A neutral lanthanum vacancy defect in La3CrWO6S3 (P63/m, hexagonal) (at the La-rich extreme) was studied in DFT-r2SCAN, where its formation enthalpy equals 11.1 eV.

A magnesium vacancy defect in Mg2(BO3)F (Pnma, orthorhombic) (4c site (0.13, 0.25, 0.57)) was studied in DD-RSH-CAM, where its charge-state transition level (-2/-1) referenced to the VBM equals 3.66 eV and its charge-state transition level (-2/-1) under the CBM equals 5.61 eV.

IrSF (P3m1, trigonal) was studied in r2SCAN+rVV10, where its monolayer strain on release from the crystal equals -0.4 %, its interlayer spacing in the crystal equals 4.70 angstrom and its closest interlayer contact distance equals 3.07 angstrom.

Within DFT-r2SCAN, the (100) facet of YOF (P21/c, monoclinic) (terminated by F over Y) is found to have a displacement of surface fluorine atoms away from the middle of the slab of -0.12 angstrom.

Within r2SCAN+rVV10, the (0001) facet of TiP2O6F2 (P-3m1, trigonal) (terminated by F over P) is found to have a cleavage energy of 18.9 meV/Å² and a mean of the two principal surface stresses (tension positive) of 0.2 N/m.

Si on Ga's site in chalcopyrite CuGaSe2 (I-42d) (in the growth that favours it most) was studied in r2SCAN with HSE06 band edges (remark: further charges may be stable), where its ΔH_f (E_F = E_VBM + E_g/2) equals 0.56 eV.

A scandium antisite on the zirconium site in Sc3In3ZrSe8 (R-3m, rhombohedral) was studied in r2SCAN+rVV10 with HSE06 band edges, where its acceptor ionization energy (-1/0) equals 0.00 eV and its charge-state transition level (-1/0) under the CBM equals 0.29 eV.

Within DFT-r2SCAN, the (100) surface of CoNiAs4 (P2/m) (ending in half a plane of Ni over As) is found to have a γ_surf of 1.3 J/m^2.

Within r2SCAN with HSE06 band edges, tin on the indium site in AuInS (P21/c, monoclinic) (in the growth environment that most promotes this defect) is found to have an E_form at the VBM (q = +1) of -0.67 eV and an E_form at the VBM (q = 0) of 0.70 eV.

Nitrogen on the selenium site in ordered ZnSe0.75S0.25 (P-43m, cubic) was studied in DFT-HSE06, where its acceptor ionization energy (-1/0) equals 0.12 eV and its charge-state transition level (-1/0) under the CBM equals 2.46 eV.

Within DFT-r2SCAN, the (100) facet of ordered GaAs0.75P0.25 (P-43m, cubic) (terminated by a half layer of Ga over AsP and, on the other side, terminated by a half layer of Ga over 2 As) is found to have an avg. surface energy γ_s of 1.03 J/m^2, an energy separation of unfilled surface states below the conduction-band bottom of 0.22 eV and a mean direction-averaged surface stress (tensile positive) of 0.1 N/m.

Gold hopping between interstitial positions in SiC (F-43m, cubic) (3C, q = +1) was studied in DFT-r2SCAN, where its 3D migration barrier equals 1.77 eV.

The (101) surface of Mg(OH)F (Pnma) (ending in H over F, from the bulk band edges) was studied in DFT-r2SCAN, where its electron affinity equals 1.2 eV.

An oxygen vacancy defect in Cu3Ta7O19 (P63/m, hexagonal) (4e site (0, 0, 0.16)) was studied in r2SCAN with HSE06 band edges (remark: further charges may be stable), where its charge-state transition level (+1/+2) referenced to the VBM equals 1.50 eV, its charge-state transition level (+1/+2) under the CBM equals 0.91 eV, its charge-state transition level (0/+1) referenced to the VBM equals 1.76 eV and its donor ionization energy (0/+1) equals 0.65 eV.

The (001) facet of Ba2GeSb4S10 (P42/mbc, tetragonal) (terminated by 2 S over Ba2Ge, from the bulk band edges) was studied in r2SCAN+rVV10, where its E_vac − E_VBM equals 5.7 eV.

Within DFT-HSE06, tellurium on the antimony site in SrAl2Sb2O7 (R32, rhombohedral) is found to have a charge-state transition level (0/+1) referenced to the VBM of 3.33 eV, a donor ionization energy (0/+1) of 1.05 eV, an acceptor ionization energy (-1/0) of 3.66 eV, a charge-state transition level (-1/0) under the CBM of 0.71 eV, a charge-state transition level (-2/-1) referenced to the VBM of 4.11 eV and a charge-state transition level (-2/-1) under the CBM of 0.26 eV.

S vacancy in CaHfS3 (Pnma) (site 4c at 0.47 0.25 0.62) was studied in r2SCAN with HSE06 band edges (remark: further charges may be stable), where its PL FWHM (300 K, hole capture, initial charge +1) equals 0.43 eV.

The (100) facet of NiPtSb4 (P2/m, monoclinic) (terminated by a half layer of Pt over Sb) was studied in DFT-r2SCAN, where its work function φ equals 4.7 eV.

Within DFT-r2SCAN, the (001) facet of YMoC2 (Pnma, orthorhombic) (terminated by C over Mo) is found to have a work function φ of 4.4 eV.

Nitrogen on the tellurium site in Sr3Te2S (I4/mmm, tetragonal) was studied in r2SCAN+rVV10 with HSE06 band edges, where its number of unpaired spins in charge state 0 equals 1 and its number of unpaired spins in charge state -1 equals 0.00.

A bismuth vacancy defect in orthorhombic Bi2SiO5 (Cmc21, orthorhombic) was studied in r2SCAN with HSE06 band edges (remark: further charges may be stable), where its zero-phonon transition energy for electron capture by the q = +1 defect equals 2.71 eV, its E_rel (e⁻ capture at q = +1) equals 1.75 eV, its average phonon energy ⟨ħω⟩ for electron trapping at a defect of charge +1 equals 79 meV, its configuration-coordinate crossing-point barrier for electron capture by the +1 charge state equals 0.13 eV, its peak photon energy emitted if electron capture by the +1 charge state is radiative equals 0.96 eV and its photoluminescence linewidth at 300 K for recombination of a conduction-band electron with the defect in charge state +1 equals 0.92 eV.

Within DFT-r2SCAN, the (010) facet of Co2N (Pnnm, orthorhombic) (terminated by a half layer of N over Co) is found to have a work function φ of 5.3 eV.

Within r2SCAN with HSE06 band edges, Na on Ca's site in aragonite CaCO3 (Pnma) (in the growth that favours it most) (remark: further charges may be stable) is found to have an E_form at the VBM (q = 0) of 1.00 eV and an E_form at the VBM (q = -1) of 2.55 eV.

Interstitial H in CuHg2AlTe4 (Pmn21) (in the growth that favours it most) was studied in r2SCAN+rVV10 with HSE06 band edges, where its E_form at the VBM (q = +1) equals 1.24 eV and its E_form at the VBM (q = -1) equals 2.24 eV.